DFT results

At the DFT-r2SCAN level, orthorhombic La2Ni5Si3 (space group No. 72) shows a formation energy of -0.61 eV atom⁻¹.
At the r2SCAN+U+rVV10 level, orthorhombic Rb2VCl5 (space group No. 42) shows a formation energy of -1.87 eV atom⁻¹.